According to a photodiode's simulation (drift-diffusion, with HSE06's gap and AMSET on r2SCAN's bands), NbSeSCl2 in P-1 has a photodiode f_3dB of 0.91 GHz, a bandwidth × quantum efficiency of 0.91 GHz, a photocurrent density at saturation of 41.0 A/cm² and a quantum efficiency under 355 nm illumination of 100 %. At the a photodiode's simulation (drift-diffusion, with HSE06's gap and AMSET on r2SCAN's bands) level, CdGeTeO6 in P312 shows a photodiode f_3dB of 5.43 GHz, a bandwidth × quantum efficiency of 5.43 GHz, a photocurrent density at saturation of 318.7 A/cm² and a quantum efficiency under 193 nm illumination of 100 %.